Computed values

In atom inserted into amorphous MoN, relaxed from the largest voids, site-averaged / r2SCAN (remark: this method missed its lab check; a learned potential made the glass; some hops end in hardly any well; other atoms move most in some hops; single hops understate the barrier to diffusion) / smallest single-jump activation barrier: 1.78 eV / solution energy at the saddle point of the lowest-barrier hop, relative to bulk In: 3.18 eV
K atom inserted into amorphous Ta50Si20N30, relaxed from the largest voids, site-averaged / RPBE on r2SCAN geometries (remark: the same calculation in r2SCAN missed its lab check; a learned potential made the glass; other atoms move most in some hops; single hops understate the barrier to diffusion) / smallest single-jump activation barrier: 1.93 eV / solution energy at the saddle point of the lowest-barrier hop, relative to bulk K: 5.24 eV
Hf atom inserted into amorphous Ru70Ta30, relaxed from the largest voids, site-averaged / PBEsol on r2SCAN geometries (remark: the same calculation in r2SCAN missed its lab check; a learned potential made the glass; single hops understate the barrier to diffusion) / smallest single-jump activation barrier: 2.14 eV
added V atom in a-Ti47N33O20, relaxed from the largest voids, site-averaged / r2SCAN (remark: this method missed its lab check; a learned potential made the glass; single hops understate the barrier to diffusion) / smallest single-jump activation barrier: 1.15 eV